DFT results

* NiPdFe2B2 (Fmm2): DFT-PBE density 8.379 g/cm³, mean distance to the nearest neighbour 2.197 Å, lattice constant a 4.373 Å, lattice constant b 7.300 Å, lattice constant c 7.410 Å, mean distance from the Pd site to its 15 nearest neighbours 2.571 Å
* CdSn5O6 (Pmm2): PBE+D3(BJ) density 6.484 g/cm³, mean distance to the nearest neighbour 2.195 Å, lattice constant a 3.855 Å, lattice constant b 11.40 Å, lattice constant c 4.671 Å, mean distance from the Cd site to its 4 nearest neighbours 2.303 Å
* NbTl6AsSe8 (P-43m), under biaxial strain of -1% in the (001) plane: DFT-PBE density 6.588 g/cm³, mean distance to the nearest neighbour 2.722 Å, shortest distance from Se to its first shell of neighbours 2.373 Å, longest distance from Se to its first shell of neighbours 2.419 Å, strain normal to the (001) plane 0.590 %
* ordered RuNiGe0.75Si1.25 (Pm): DFT-PBEsol density 7.939 g/cm³, mean distance to the nearest neighbour 2.355 Å, lattice constant a 6.155 Å, lattice constant b 3.017 Å, lattice constant c 11.23 Å, β of the conventional cell 90.14 °
* PbHg4SiP4 (Amm2): DFT-PBEsol (remark: doubtful: the cell's symmetry or starting geometry may have kept it from a lower structure) density 8.291 g/cm³, mean distance to the nearest neighbour 2.471 Å, lattice constant a 9.517 Å, lattice constant b 3.220 Å, lattice constant c 15.18 Å, mean distance from the Hg site to its first shell of neighbours 2.672 Å
* Sn3In5Cu3Sb (Amm2): DFT-PBEsol density 7.384 g/cm³, mean distance to the nearest neighbour 2.729 Å, lattice constant a 4.480 Å, lattice constant b 9.291 Å, lattice constant c 13.43 Å, mean distance from the Cu site to its 8 nearest neighbours 2.762 Å
* bcc Ga (Im-3m): DFT-PBEsol density 6.394 g/cm³, mean distance to the nearest neighbour 2.865 Å, lattice constant a 3.308 Å, shortest distance from Ga to another atom 2.865 Å [experimental value: Ga (orthorhombic, Cmce): density = 5.907 g/cm³ (293 K)]
* WSeTe (P-3m1): rev-vdW-DF2 density 9.409 g/cm³, mean distance to the nearest neighbour 2.616 Å, lattice constant a 3.418 Å, lattice constant c 13.62 Å, mean distance from the W site to its 6 nearest neighbours 2.644 Å
* PtZrSi4 (Amm2): DFT-PBEsol density 7.242 g/cm³, mean distance to the nearest neighbour 2.620 Å, lattice constant a 4.149 Å, lattice constant b 3.552 Å, lattice constant c 12.40 Å, mean distance from the Zr site to its 10 nearest neighbours 2.794 Å
* CdSSe4 (Pmn2_1): DFT-PBEsol density 3.904 g/cm³, mean distance to the nearest neighbour 2.354 Å, lattice constant a 7.586 Å, lattice constant b 7.406 Å, lattice constant c 6.970 Å, mean distance from the Se site to its first shell of neighbours 2.327 Å
* Fe2GeS4 (Fd-3m): DFT-PBEsol density 4.704 g/cm³, mean distance to the nearest neighbour 2.257 Å, lattice constant a 9.592 Å, mean distance from the S site to its first shell of neighbours 2.237 Å
* Ni2Ir (I4/mcm): DFT-PBE density 12.67 g/cm³, mean distance to the nearest neighbour 2.390 Å, lattice constant a 5.680 Å, lattice constant c 5.032 Å, mean distance from the Ni site to its 5 nearest neighbours 2.478 Å
* InBN2 (C2/m): rev-vdW-DF2 density 5.704 g/cm³, mean distance to the nearest neighbour 1.626 Å, lattice constant a 12.36 Å, lattice constant b 2.795 Å, lattice constant c 5.615 Å, β of the conventional cell 112.7 °
* W3CrN4 (R-3m): DFT-PBE density 13.73 g/cm³, mean distance to the nearest neighbour 2.145 Å, lattice constant a 2.856 Å, lattice constant c 33.88 Å, mean distance from the W site to its 6 nearest neighbours 2.209 Å
* ordered ReS0.5Se1.5 (P-3m1): PBE+D3(BJ) density 9.715 g/cm³, mean distance to the nearest neighbour 2.484 Å, lattice constant a 3.154 Å, lattice constant c 25.45 Å, mean distance from the Re site to its 6 nearest neighbours 2.503 Å
* TiMo3Se8 (Imm2): r2SCAN+rVV10 density 6.374 g/cm³, mean distance to the nearest neighbour 2.532 Å, lattice constant a 3.341 Å, lattice constant b 25.91 Å, lattice constant c 5.823 Å, mean distance from the Ti site to its 6 nearest neighbours 2.551 Å
* In2BN3 (P63mc): DFT (r2SCAN) density 6.289 g/cm³, mean distance to the nearest neighbour 1.859 Å, lattice constant a 3.266 Å, lattice constant c 16.15 Å, mean distance from the In site to its 4 nearest neighbours 2.105 Å
* WPbS2Se2 (Cm): rVV10 density 6.658 g/cm³, mean distance to the nearest neighbour 2.521 Å, lattice constant a 13.32 Å, lattice constant b 3.541 Å, lattice constant c 7.332 Å, β of the conventional cell 117.9 °
* TiMo2WS8 (P3m1): PBE+D3(BJ) density 5.378 g/cm³, mean distance to the nearest neighbour 2.405 Å, lattice constant a 3.183 Å, lattice constant c 23.94 Å, mean distance from the W site to its 6 nearest neighbours 2.413 Å
* InAu (P4/mmm): DFT-PBE density 12.07 g/cm³, mean distance to the nearest neighbour 2.891 Å, lattice constant a 3.853 Å, lattice constant c 2.891 Å, mean distance from the Au site to its 12 nearest neighbours 3.180 Å
* IrMoSiGe (Pmm2): DFT-PBE density 11.29 g/cm³, mean distance to the nearest neighbour 2.618 Å, lattice constant a 3.057 Å, lattice constant b 4.320 Å, lattice constant c 13.00 Å, mean distance from the Ir site to its 14 nearest neighbours 2.830 Å
* ordered Ba0.5Sr0.5TaO3 (P4/mmm): DFT-PBE density 8.243 g/cm³, mean distance to the nearest neighbour 2.209 Å, lattice constant a 4.098 Å, lattice constant c 8.192 Å, mean distance from the Ta site to its 6 nearest neighbours 2.049 Å
* Ge-IV: DFT (LDA) density 5.915 g/cm³, mean distance to the nearest neighbour 2.436 Å, lattice constant a 6.884 Å, mean distance from the Ge site to its 4 nearest neighbours 2.465 Å [experimental value: density = 5846 kg/m³ (δ, cubic, metastable, decompressed from high pressure), a = 6.932 Å (BC8, 298 K, metastable, recovered from high pressure, powder X-ray diffraction)]
* O3-NaVS2 (R-3m): DFT-PBE density 3.143 g/cm³, mean distance to the nearest neighbour 2.557 Å, lattice constant a 3.587 Å, lattice constant c 19.63 Å, shortest distance from V to another atom 2.463 Å [experimental value: a = 3.57, c = 19.65 Å (α-NaFeO2 type, hexagonal axes)]